Calculated properties

r2SCAN ΔSCF on r2SCAN+rVV10 geometries gives a surface Pt atom (bonded to 9 Pt, and to O of the adsorbate; 0.1 Å above the adsorbate-free surface's top heavy atom) beside the adsorbed product of the step MoO2Cl2 → MoO2Cl* + Cl* on pristine platinum (111) substrate (surface coverage 0.94 nm⁻²) (remark: its lab check passed, but had no case like this; the program warned about the relaxation's electronic state; the product may have lower forms) an EB(Pt 4f7/2) (EF = 0, calibrated to one experimental line) of 71.29 eV, a XPS chemical shift of Pt 4f7/2 from the substrate component of 0.23 eV, a Pt 4f7/2 core-level shift excluding final-state screening, relative to the same line of the substrate of 0.20 eV and a screening component of the substrate-referenced platinum 4f7/2 binding-energy shift of 0.03 eV.
RPBE ΔSCF on r2SCAN+rVV10 geometries predicts that a Pt atom (in C9H15Pt; bonded to 8 C) of the adsorbed product of the step Pt(MeCp)Me3 → C9H15Pt* + H* (Pt(MeCp)Me3 dissociates at a C-H bond of the ring's methyl) on (2×2)-O_fcc/Ir(111) at θ_O = 0.25 (surface coverage 0.98 nm⁻²) (remark: its lab check passed, but had no case like this; its calibration, in a metal, may not carry over; the product may have lower forms; less sure for a transition metal in a compound) has an EB(Pt 4f7/2) (EF = 0, calibrated to one experimental line) of 73.17 eV.
PBEsol ΔSCF on r2SCAN+rVV10 geometries gives a Pt atom (in C8H13Pt; bonded to 7 C, and to Si of the surface) of reacted Pt(MeCp)Me3 (split into C8H13Pt (on Si) and CH3 (on Si)) on clean (010)-oriented NiSi surface (Pnma convention, b shorter than a and c) (surface coverage 0.89 nm⁻²) (remark: its lab check passed, but had no case like this; the thin slab distorts; the surface is metastable, as it has a lower form; its calibration, in a metal, may not carry over; other products may be lower; less sure for a transition metal in a compound) an EB(Pt 4f7/2) (EF = 0, calibrated to one experimental line) of 72.99 eV.
r2SCAN ΔSCF on r2SCAN+rVV10 geometries predicts that a Pt atom (bonded to 8 C) of intact adsorbed Pt(MeCp)Me3 on pristine surface of amorphous InGaZnO4 (surface coverage 0.86 nm⁻²) (remark: its lab check passed, but had no case like this; one small patch, and a learned potential made the glass; its calibration, in a metal, may not carry over; less sure for a transition metal in a compound) has a Pt 4f7/2 BE (vs. E_vac of the adsorbate-free surface, one-point calibration to experiment) of 79.70 eV.
r2SCAN ΔSCF on r2SCAN+rVV10 geometries gives a Pt atom (bonded to 4 P) of gaseous tetrakis(trifluorophosphine)platinum (Pt(PF3)4) (gas phase, single molecule) (remark: its lab check passed, but lacked some of these elements; its calibration, in a metal, may not carry over; less sure for a transition metal in a compound) a Pt 4f7/2 CEBE (vs. vacuum, calibrated to one measured line) of 80.66 eV.
RPBE ΔSCF on r2SCAN+rVV10 geometries predicts that a Pt atom (in C8H13Pt; bonded to 7 C, and to 2 Ru of the surface) of the adsorbed product of the step Pt(MeCp)Me3 → Pt(MeCp)Me2* + Me* on (2×2)-O/Ru(0001) (0.25 ML, hcp hollow) (surface coverage 0.99 nm⁻²) (remark: its lab check passed, but had no case like this; its calibration, in a metal, may not carry over; the product may have lower forms; less sure for a transition metal in a compound) has an EB(Pt 4f7/2) (EF = 0, calibrated to one experimental line) of 72.56 eV.
PBEsol ΔSCF on r2SCAN+rVV10 geometries predicts that a Pt atom (in C8H12Pt; bonded to 3 C, and to Al and 2 Ru of the surface) of reacted Pt(MeCp)Me3 (split into C8H12Pt (on Al and Ru), CH3 (on Al and Ru) and H (on Ru)) on bare, unpassivated (110) RuAl (surface coverage 1.00 nm⁻²) (remark: its lab check passed, but had no case like this; its calibration, in a metal, may not carry over; other products may be lower; less sure for a transition metal in a compound) has an EB(Pt 4f7/2) (EF = 0, calibrated to one experimental line) of 71.96 eV.